Calculated properties

When Tl2RhLi [P4/mmm, no. 123] is calculated with r2SCAN meta-GGA, the computed band-gap energy is 0.00 eV.
When BiBaF6 [C2, no. 5] (start: HSE06) is calculated with GW (G₀W₀@HSE06), the computed band-gap energy is 4.10 eV.
We ran HSE06 with spin-orbit coupling on BiCaLi [P4/nmm, no. 129] and found that its computed band-gap energy is 0.67 eV.
When potassium diselenide [P-62m, no. 189] is calculated with r2SCAN meta-GGA, the cell volume per atom is 34.8 A^3/atom.